Computed values

Within r2SCAN+rVV10, chalcopyrite copper aluminum ditelluride is found to have a mean coefficient of linear thermal expansion at 1000 K of 8.8 ×10⁻⁶ K⁻¹ and a mean coefficient of linear thermal expansion at 1300 K of 8.8 ×10⁻⁶ K⁻¹.
Conduction-band electrons in CuHg₂AlSe₄ in I4̄, no. 82 was studied in r2SCAN + SOC (remark: The undoped crystal's own electrons and holes change the coefficient by 10 μV/K or more up to 10¹⁸ per cm³ at 600 K and up to 10¹⁹ at 900 K, and the second set's often at heavier doping and lower temperature too. Those values hang on the gap, and on giving electrons and holes the same relaxation time. r2SCAN usually makes a gap too narrow. HSE06 gives these bands a gap of 0.82 eV), where its maximum power factor per unit relaxation time (PF/τ) for Seebeck magnitudes ≥ 100 μV/K at 600 K equals 2.1 ×10¹⁰ W/(m K² s) and its maximum power factor per unit relaxation time (PF/τ) for Seebeck magnitudes ≥ 100 μV/K at 900 K equals 4.1 ×10¹⁰ W/(m K² s).
Within r2SCAN+rVV10, K₃OCl in Pnma, no. 62 is found to have a vib. free energy (50 K) of 25 meV atom⁻¹, a vib. free energy (100 K) of 19 meV atom⁻¹, a vib. free energy (200 K) of -6 meV atom⁻¹, a vib. free energy (298 K) of -42 meV atom⁻¹, a vib. free energy (600 K) of -196 meV atom⁻¹ and a vib. free energy (1000 K) of -459 meV atom⁻¹.
strontium tellurite in C2, no. 5 was studied in r²SCAN, where its spontaneous electric polarisation (Ps) equals 3.3 μC cm⁻², its barrier height for polarisation switching, upper bound equals 15.7 meV atom⁻¹, its polar double-well depth (upper bound) equals 15.7 meV atom⁻¹, its upper bound on the ideal switching field equals 63.1 MV/cm and its E_nonpolar − E_polar equals 15.7 meV atom⁻¹. Measurements on SrTeO3 (phase not stated) find a spontaneous polarisation of 3.8 μC/cm².
Ba₂MnTaO₆ in I4/mmm, no. 139 (temp. 300 K) was studied in r2SCAN+U, where its ω at 50% κph accumulation equals 73 cm^-1 and its ω at 90% κph accumulation equals 276 cm^-1.
Within HSE06 + SOC, conduction-band electrons in MgZn₂Te₃ in Cc, no. 9 is found to have a Seebeck coefficient at 300 K and a carrier concentration of 1e+18 cm⁻³ of -248 μV K⁻¹, a Seebeck coefficient at 300 K and a carrier concentration of 1e+19 cm⁻³ of -90 μV K⁻¹ and a Seebeck coefficient at 300 K and a carrier concentration of 1e+20 cm⁻³ of -41 μV K⁻¹.
Conduction-band electrons in boron nitride in P6₃/mmc, no. 194 was studied in r2SCAN + SOC, where its Seebeck coefficient at 300 K and a carrier concentration of 1e+18 cm⁻³ equals -556 μV K⁻¹, its Seebeck coefficient at 300 K and a carrier concentration of 1e+19 cm⁻³ equals -359 μV K⁻¹, its Seebeck coefficient at 300 K and a carrier concentration of 1e+20 cm⁻³ equals -173 μV K⁻¹ and its Seebeck coefficient at 300 K and a carrier concentration of 1e+21 cm⁻³ equals -50 μV K⁻¹.
Within r2SCAN + SOC, CuScHfSe₄ in Imma, no. 74 (remark: The undoped crystal's own electrons and holes change the coefficient by 10 μV/K or more up to 10¹⁹ per cm³ at 300 K, up to 10²⁰ at 600 K and up to 10²⁰ at 900 K, and the second set's often at heavier doping and lower temperature too. Those values, of which some even have their sign reversed, hang on the gap, and on giving electrons and holes the same relaxation time. r2SCAN usually makes a gap too narrow. HSE06 gives these bands a gap of 0.47 eV) is found to have an intrinsic a-axis thermopower at 300 K of 28 μV K⁻¹, an intrinsic a-axis thermopower at 600 K of 10 μV K⁻¹, an intrinsic a-axis thermopower at 900 K of -4 μV K⁻¹, an undoped thermopower at 300 K with ∇T along b of -58 μV K⁻¹, an undoped thermopower at 600 K with ∇T along b of -31 μV K⁻¹ and an undoped thermopower at 900 K with ∇T along b of -19 μV K⁻¹.
rubidium tetraperoxotantalate in I4̄2m, no. 121 was studied in r²SCAN (remark: signs depend on the cell's orientation), where its r63 (ionic) equals 1.34 pm/V and its r41 (ionic) equals -0.12 pm/V.
MgHfN₂ in Pnma, no. 62 was studied in r²SCAN, where its mean phonon frequency ⟨ω⟩ for Mg atoms equals 318 cm^-1, its mean phonon frequency ⟨ω⟩ for Hf atoms equals 167 cm^-1 and its mean phonon frequency ⟨ω⟩ for N atoms equals 523 cm^-1.
beta-NaFeO2-type lithium iron(III) oxide (temp. 300 K) was studied in r2SCAN+U, where its phononic part of the thermal conductivity equals 19 W/mK, its lattice contribution to thermal conductivity in the isotopically pure limit equals 19 W/mK, its phonon thermal conductivity for a grain size of 100 nm equals 10 W/mK, its thermal diffusivity α (lattice only) equals 6.7 mm²/s, its isochoric heat capacity per unit volume equals 2.78 MJ/(m³ K) and its heat-capacity-weighted anharmonic linewidth-to-frequency ratio in percent equals 1.1.
The S 2p photoelectron line of tetragonal palladium sulfide (reference: 2H-TaS2, in space group 194) was studied in r²SCAN, where its core-electron binding energy (CEBE) measured from the VB top equals 161.32 eV, its chemical shift of the core level equals 0.51 eV, its core-level shift in the initial-state approximation equals 0.69 eV and its BE shift due to core-hole screening equals -0.18 eV.
Within r2SCAN + SOC, Re₄Si₇ in Cm, no. 8 (remark: The undoped crystal's own electrons and holes change the coefficient by 10 μV/K or more up to 10¹⁹ per cm³ at 300 K, up to 10²⁰ at 600 K and up to 10²⁰ at 900 K, and the second set's often at heavier doping and lower temperature too. Those values, of which some even have their sign reversed, hang on the overlap, and on giving electrons and holes the same relaxation time. HSE06 gives these bands a gap of 0.25 eV) is found to have a relaxation-time-normalized electrical conductivity of the undoped crystal along its most conductive axis at 300 K of 5.0 ×10¹⁸ per Ω m s, a relaxation-time-normalized electrical conductivity of the undoped crystal along its most conductive axis at 600 K of 8.4 ×10¹⁸ per Ω m s, a relaxation-time-normalized electrical conductivity of the undoped crystal along its most conductive axis at 900 K of 14 ×10¹⁸ per Ω m s, an electrical conductivity divided by relaxation time (undoped, second-best conducting axis, 300 K) of 3.3 ×10¹⁸ per Ω m s, an electrical conductivity divided by relaxation time (undoped, second-best conducting axis, 600 K) of 7.7 ×10¹⁸ per Ω m s and an electrical conductivity divided by relaxation time (undoped, second-best conducting axis, 900 K) of 12 ×10¹⁸ per Ω m s.
Within r²SCAN, Ga₄B₆O₁₅ in R3, no. 146 (temp. 600 K) is found to have a 100 × F_cubic/F_harmonic at classical thermal displacements of 18, a percentage of the inverse lifetime of heat-carrying phonons due to four-phonon collisions of 10 and an off-diagonal contribution to lattice thermal conductivity in percent of 17.
Within r²SCAN, SrCuScS₃ in Cmcm, no. 63 (temp. 600 K) is found to have a phononic part of the thermal conductivity of 1.4 W/mK, a lattice contribution to thermal conductivity in the isotopically pure limit of 1.4 W/mK, a phonon thermal conductivity for a grain size of 100 nm of 1.2 W/mK, a thermal diffusivity α (lattice only) of 0.71 mm²/s, an isochoric heat capacity per unit volume of 2.02 MJ/(m³ K) and a heat-capacity-weighted anharmonic linewidth-to-frequency ratio in percent of 5.8.
Within r2SCAN+rVV10, Rb₂Te₂ in Pbam, no. 55 is found to have a mean phonon frequency ⟨ω⟩ for Rb atoms of 72 cm^-1 and a mean phonon frequency ⟨ω⟩ for Te atoms of 79 cm^-1.